Within r²SCAN, AgGeTeO6 (C2/c) is found to have a K/μ of 2.32, a P-wave velocity VP of 5.38 km/s, a transverse elastic wave velocity vt of 2.82 km/s, an average elastic wave velocity vm of 3.15 km/s, a Debye temp. of 410 K and a glass limit of κ_lat of 1.2 W/mK.